Computed values

We ran rVV10 on ordered MoS0.5SeTe0.5 (space group Pm, monoclinic) and found that its bulk modulus B0 is 47 GPa. When SrMg5As4 (strontium magnesium arsenide) (space group P-3m1, trigonal) is calculated with HLE17, the hole effective mass (harmonic mean over directions) is 0.300 m_0. We ran DFT (PBEsol) on MgHgO2 (space group C2/c) and found that its bulk modulus B0 is 101 GPa. When Na3AuO (sodium gold oxide) (space group Pm-3m, cubic) ((001) biaxial strain, ε = +2%) is calculated with SCAN, the theoretical min. direct gap is 1.324 eV. We ran PET-OMat-S (machine-learned potential) on NbRu2 (space group I4/mmm) and found that its c44 is 58.53 GPa, its Hill-averaged Poisson ratio is 0.365, its longitudinal wave velocity of the polycrystalline aggregate is 5.550 km s⁻¹, its polycrystalline transverse sound velocity is 2.562 km s⁻¹ and its Debye temperature ΘD from the average sound velocity is 345.0 K. When ordered In0.5Al0.5GaO3 (space group Cm, monoclinic) is calculated with G0W0+BSE, the 589 nm refractive index with excitonic contributions included is 1.877. We ran r²SCAN+SOC on Sc3InB4 (scandium indium boride) (space group Pmmm, orthorhombic) and found that its theoretical band gap Eg is 0.00 eV. We ran DFT (PBEsol) on Li3Au intermetallic (space group Fm-3m, cubic) and found that its formation enthalpy is -0.37 eV per atom. We ran DFT-LDA on ZrSi5N8 (space group R-3m) and found that its atomic volume is 9.1 Å3/atom. When PtPbS (space group Pca21) is calculated with SCAN, the atomic volume is 20.0 Å3/atom. When AgBiO2 (silver bismuth oxide) (space group C2/m, monoclinic) is calculated with DFT (PBEsol), the static relative permittivity is 22.9. We ran DFT (PBEsol) on AgPbIrH6 (space group P3m1) and found that its atomic volume is 11.0 Å3/atom. When ordered In0.2Ga0.4Al0.4N (space group I-4m2, tetragonal) is calculated with DFT (PBEsol), the G_VRH is 93.13 GPa, the Hill-averaged Young's modulus is 238.4 GPa, the c11 is 338.4 GPa, the c12 is 58.94 GPa and the c13 is 146.3 GPa. We ran r²SCAN+SOC on ScCdAg2 intermetallic (space group P4mm, tetragonal) and found that its DOS within ~0.2 eV of EF is 0.611 states/eV per atom and its average vF is 4.465 10⁵ m/s. We ran DFT-LDA on Cs2Na2HgSb2 (cesium sodium mercury antimonide) (space group R-3m, rhombohedral) (remark: without LO-TO splitting) and found that its highest-frequency Γ mode without LO–TO splitting is 225 cm-1. When Ta4Nb4CoRu intermetallic (space group Cmmm, orthorhombic) is calculated with DFT-LDA (remark: doubtful: it includes the strain energy of another functional's geometry), the enthalpy of mixing ΔH_mix from the I4/mmm end members Ta2Nb2Ru and Ta2Nb2Co is 22.61 meV per atom. We ran optPBE-vdW on InGaAlSbP4 (space group Pm) and found that its DOS within ~0.4 eV of EF is 0.161 states/eV per atom. When CsBrF2 (space group R-3m, rhombohedral) is calculated with r2SCAN meta-GGA, the lattice parameter a is 5.700 Å, the cell length c is 10.08 Å, the density is 4.404 g/cm3, the mean nearest-neighbor separation is 2.245 Å, the minimum first-shell distance around Br is 1.969 Å and the distance from Br to its farthest first-shell neighbor is 1.969 Å. We ran mBEEF on Rb2Li2TeSe (space group Imma) (+1% uniaxial strain along [001]) and found that its atomic volume is 29.9 Å3/atom. We ran r2SCAN meta-GGA on Al2S2Te (space group I41md) and found that its density is 3.167 g/cm3, its mean nearest-neighbor separation is 2.338 Å, its lattice parameter a is 7.112 Å, its cell length c is 10.19 Å and its mean interatomic distance between tellurium and its 2 nearest neighbouring atoms is 2.564 Å. We ran DFT (PBEsol) on ordered In0.2Al0.8N (space group I-4, tetragonal) and found that its c33 is 265.4 GPa, its c44 is 151.7 GPa, its Hill-averaged Poisson ratio is 0.267, its theoretical Vickers hardness (Hv, empirical model) is 15.49 GPa, its longitudinal wave velocity of the polycrystalline aggregate is 8.667 km s⁻¹ and its polycrystalline transverse sound velocity is 4.886 km s⁻¹. When HfZr2Zn3Al6 (space group C2/m) is calculated with PET-MAD-S 1.6 (machine-learned potential), the polycrystalline transverse sound velocity is 3.437 km s⁻¹ and the Debye temperature ΘD from the average sound velocity is 444.2 K. When Pb3GeS3Se (space group Pmmm, orthorhombic) (lattice fixed to that of SnPb3S3Se) is calculated with r2SCAN meta-GGA, the mean nearest-neighbor separation is 2.949 Å and the ⟨d⟩ from the Ge site to its 6 NNs is 2.923 Å. When RhIr2Mg3 intermetallic (space group P4/mmm, tetragonal) (lattice fixed to that of RhNi2Mg3) is calculated with MS-B86bl, the DOS within ~0.2 eV of EF is 0.756 states/eV per atom.